Simulation summary

Formula; Space group; System; Method; Result
cubic niobium-tin; -; vanadium substitutional on Sn, 1 out of 8; DFT-r2SCAN; substitution energy 0.59 eV
ZrTiPt2Si2; R3m; -; DFT-r2SCAN; atomic volume 17.9 Å³/atom